Computed values

| crystal | space group | system | method | remark | highest optical phonon frequency at Γ [cm^-1] |
|---|---|---|---|---|---|
| FeAsS | P21/c | - | r²SCAN | without LO-TO splitting | 454 |
| SrPtGe2Si | I4mm, no. 107 | - | GGA-PBEsol | without LO-TO splitting | 345 |
| Li-Rh-Al compound LiRh2Al | Fm-3m, no. 225 | - | GGA-PBEsol | without LO-TO splitting | 466 |
| LuGaAl2O6 | R3m | - | r²SCAN | without LO-TO splitting | 733 |
| Ta2NbAsP2 | Amm2 | -1% uniaxial strain along [001] | GGA-PBEsol | without LO-TO splitting | 377 |
| Cu-Ag-In compound Cu3AgIn | Cm, no. 8 | under 20 GPa | GGA-PBEsol | without LO-TO splitting | 256 |
| Mg-Y-Lu compound Mg2Y3Lu | P4/mmm, no. 123 | - | HSE | without LO-TO splitting | 220 |
| TaCu3 | Pm-3m | on the lattice of TaCo3 | r²SCAN | without LO-TO splitting | 255 |
| Ti-Ag-Al compound TiAgAl5 | P4/mmm, no. 123 | - | GGA-PBEsol | without LO-TO splitting | 328 |
| Li-In compound LiIn3 | I4/mmm, no. 139 | - | HSE | without LO-TO splitting | 230 |
| Hg2Te2Se3S | Cm, no. 8 | under biaxial strain of -1.5% in the (001) plane | HSE06+D3(BJ) | without LO-TO splitting | 316 |
| PbZnSeTe | Cc, no. 9 | constrained to the CdZnSeTe lattice | r²SCAN | without LO-TO splitting | 232 |